Computed values

oxidative addition of CH₄ to Rh(acac)(CO) to form RhH(acac)(CH₃)(CO) in the gas phase, acac: acetylacetonate
functional: ωB97X-D3(BJ)
remark: a species has a lower, rearranged form
Hirshfeld charge of the rhodium atom in the product: 0.42 e